binary-encounter-Bethe (BEB) theory on Hartree-Fock orbitals with an ωB97M-V threshold predicts that gaseous WF6 (name: tungsten hexafluoride) (remark: not checked against measurements; Hartree-Fock's electronic state may differ from DFT's) has a total electron-impact ionization cross section at 500 eV of 5.67 Å² and a total electron-impact ionization cross section at 1000 eV of 3.67 Å².
binary-encounter-Bethe (BEB) theory on Hartree-Fock orbitals with an ωB97M-V threshold predicts that gaseous SeF6 (name: selenium hexafluoride) (remark: not checked against measurements; its ionization threshold is unsure) has a total electron-impact ionization cross section at 500 eV of 5.27 Å² and a total electron-impact ionization cross section at 1000 eV of 3.41 Å².